AlMn2Hf3C5 (#194) / DFT-PBE / a-axis length 3.273 Å / unit-cell parameter c 27.14 Å
GeSi4C5 (I-4m2), +2.4% biaxial strain in the (001) plane / DFT-PBE / a-axis length 3.203 Å / unit-cell parameter c 21.73 Å / mass per unit volume 3.649 g/cc / average nearest-neighbor distance ⟨dNN⟩ 1.928 Å / distance from germanium to the closest atom in its first coordination shell 1.989 Å / longest Ge–X distance (X = first-shell neighbor) 1.989 Å
Pd2NiB3 (Cmcm), +3% uniaxial strain along [010] / DFT-PBEsol / a-axis length 3.140 Å / cell parameter along the b axis 23.87 Å / unit-cell parameter c 3.031 Å / mass per unit volume 8.890 g/cc / average nearest-neighbor distance ⟨dNN⟩ 1.999 Å / distance from boron to the closest atom in its first coordination shell 1.750 Å
RhRu2YSi2 (#65) / DFT-PBEsol / a-axis length 5.533 Å / cell parameter along the b axis 9.487 Å / unit-cell parameter c 3.603 Å / mass per unit volume 7.903 g/cc / average nearest-neighbor distance ⟨dNN⟩ 2.523 Å / distance from silicon to the closest atom in its first coordination shell 2.397 Å